Computed values

According to r2SCAN+rVV10, RuIn31Te16Se32(11-1) surface [Cm, No. 8] has a surface energy γ of 0.44 J/m^2.

At the r²SCAN level, the (121) surface of Ba-Mg-Cu compound BaMg5Cu2 [Immm, No. 71] shows a surface energy γ of 0.73 J/m^2.

According to r²SCAN, the (111) surface of tantalum germanide TaGe [P2_13, No. 198] has a surface energy γ of 2.11 J/m^2.

According to r2SCAN+D4, the (0001) surface of joséite-A (Bi4TeS2) has a surface energy γ of 0.18 J/m^2.

At the r2SCAN+rVV10 level, the (0001) surface of sodium gallium oxide Na2Ga4O7 [P-31m, No. 162] shows a surface energy γ of 1.19 J/m^2.

According to r²SCAN, the (001) surface of WNi6Zn [P4/mmm] (no spin) has a surface energy γ of 2.21 J/m^2.

At the r²SCAN level, the (211) surface of Sc-Zn-In compound Sc2Zn2In [P4/mbm, No. 127] shows a surface energy γ of 1.36 J/m^2.

According to r²SCAN, the (001) surface of Nd-Ir compound Nd2Ir [Pnma, No. 62] has a surface energy γ of 0.75 J/m^2.

According to r²SCAN, the (11-20) surface of SrTa4O11 [P6322] has a surface energy γ of 1.17 J/m^2.

At the r²SCAN level, the (001) surface of Zr-Zn-Ga compound Zr3ZnGa3 [C2/m, No. 12] shows a surface energy γ of 1.67 J/m^2.

At the r²SCAN level, the (10-11) surface of Sr-Mg-Al compound Sr2Mg2Al15 [R-3m, No. 166] shows a surface energy γ of 0.80 J/m^2.

At the r²SCAN level, the (100) surface of silver indium aluminum oxide Ag2InAlO4 [P2/m, No. 10] shows a surface energy γ of 0.91 J/m^2.

According to r²SCAN, the (101) surface of calcium titanium oxide CaTi2O5 [Pmmn, No. 59] has a surface energy γ of 0.99 J/m^2.

At the r²SCAN level, the (10-11) surface of Hf3SiC2 [P63/mmc] shows a surface energy γ of 2.31 J/m^2.

According to r²SCAN, the (101) surface of lead indium titanium oxide Pb7In16TiO40 [Fmm2, No. 42] has a surface energy γ of 0.77 J/m^2.

At the r²SCAN level, the (100) surface of thorium tantalum oxide ThTa2O7 [Cmcm, No. 63] shows a surface energy γ of 0.69 J/m^2.

At the r²SCAN level, the (114) surface of tungsten manganese boride WMn2B4 [Immm, No. 71] shows a surface energy γ of 2.16 J/m^2.

According to r2SCAN+rVV10, orthorhombic ScLaO3(121) surface [Pnma, No. 62] has a surface energy γ of 1.46 J/m^2.

At the r²SCAN level, Ga8ZnMg15P8N32(11-1) surface [P1, No. 1] shows a surface energy γ of 1.56 J/m^2.

According to r²SCAN, the (103) surface of Gd-Ni-Sn compound GdNi2Sn2 [P4/nmm, No. 129] has a surface energy γ of 1.18 J/m^2.

According to r²SCAN, the (112) surface of Pt-Ga compound PtGa [P4/mmm, No. 123] has a surface energy γ of 0.32 J/m^2.

At the r²SCAN level, the (11-29) surface of Ca-Zn compound Ca2Zn7 [R-3m, No. 166] shows a surface energy γ of 0.97 J/m^2.

According to r²SCAN, the (100) surface of Y2IrGa8 [P4/mmm] has a surface energy γ of 1.04 J/m^2.

At the r2SCAN+rVV10 level, Cu3AsTe4(102) surface [I-42m, No. 121] shows a surface energy γ of 0.44 J/m^2.